Task: estimate the LAK ΔSCF on r²SCAN geometries result for an In atom (neighbours O at 2.03, 2.09, 2.11, 2.22 and 2.26 Å; nearest metal Zn at 3.07 Å; 2.07 Å from the defect) at an O vacancy (charge +2; the missing O was bonded to 3 In; nearest metals In at 2.1 Å, In at 2.2 Å, In at 2.2 Å, Zn at 3.0 Å and In at 3.2 Å) in amorphous InGaZnO$_4$ (a-InGaZnO$_4$) (remark: not checked against measurements; a learned potential made the glass; without the cell's charged background, about 0.2 eV higher per unit of positive charge).
Answer: In 3d chemical shift in binding energy, referenced to the average of all In sites in the defect-free film 0.27 eV